* cubic ordered In0.25Ga0.75Sb [P-43m]: HSE06 hybrid DFT calculated VBM–CBM gap 0.4 eV; vs expt.: In0.25Ga0.75Sb (alloy, F-43m): band gap = 0.5 eV (polycrystal, 300 K, electrical and optical)
* BaTa2Si4O14 [Cmm2]: r2SCAN meta-GGA calculated density 4.51 g/cc, energy relative to the most stable decomposition products 31 meV/atom, cohesive energy 6.76 eV atom⁻¹
* AgRh2Ir3As4Te8 [P-3]: r²SCAN+rVV10 calculated VBM–CBM gap 0.0 eV
* orthorhombic Ge1 Se1 [Cmcm]: HSE06 hybrid DFT calculated VBM–CBM gap 0.0 eV; vs expt.: Ge1 Se1 (Pnma): band gap = 1.08 eV (indirect)
* tetragonal Ga2 Nb5 V1 [P-4m2]: r2SCAN meta-GGA (remark: the magnetic order is undecided) largest site-resolved magnetic moment 1.54 μB, μ0M 0.00 T, abs(P(EF)) 0.00 %, magnetic energy difference ΔE = E_other − EFM (lowest-energy other order) -5 meV per magnetic atom
* rhombohedral Bi1 Ni1 Rh3 Te3 Y4 [R3m]: r²SCAN+rVV10 magnetic moment 0.0 μB/atom
* ScO [P63/mmc]: r2SCAN meta-GGA ρ(300 K) for 8 nm × 8 nm wire from r2SCAN 17.2 μΩ·cm
* FeNi9 [P4/m]: r2SCAN meta-GGA enthalpy of formation 0.0 eV atom⁻¹
* cubic Be1 Ru1 Sn1 Ti1 [F-43m]: HSE06 hybrid DFT calculated VBM–CBM gap 0.8 eV
* monoclinic Au2 Cd1 O4 Sn1 [P2/m], temperature: 300: Boltzmann equation in PET-MAD, on a structure that the potential relaxed and DFT didn't directionally averaged lattice contribution to the thermal conductivity at room temperature (MLFF + BTE) 10.61 W/m·K, phonon thermal conductivity in the direction of highest conductivity at room temperature from Boltzmann transport calculations with an ML potential 16.27 W/m·K, κL along the lowest-κ direction at room temperature (MLIP, BTE) 6.82 W/m·K, max-to-min anisotropy ratio of the phonon thermal conductivity at room temperature from BTE calculations with a machine-learned force field 2.39, average isotopically pure lattice thermal conductivity at room temperature (BTE, machine-learning potential) 10.72 W/m·K, mean frequency-normalised phonon linewidth at room temperature from MLIP-based Boltzmann transport 1.56 %
* tetragonal Be4 Cd1 Se5 [I-4m2]: HSE06 hybrid DFT calculated smallest direct gap 3.27 eV
* orthorhombic Al4 Nb1 [Cmcm]: r2SCAN meta-GGA calculated VBM–CBM gap 0.0 eV
* tetragonal B2 Hf1 O5 [P4/nbm]: r2SCAN meta-GGA magnetic moment 0.0 μB/atom
* RbPbNb3WO12 [R3m]: r²SCAN, static, by perturbation theory powder-averaged static SHG coefficient 17.74 pm/V, maximum co-polarised NLO coefficient d in the static limit 22.92 pm/V
* orthorhombic Al1 Co1 O4 Zn1 [Imma]: r2SCAN meta-GGA enthalpy of formation -2.2 eV atom⁻¹
* monoclinic Cu2 O11 Ta4 [C2/c]: r²SCAN+U magnetic moment 0.0 μB/atom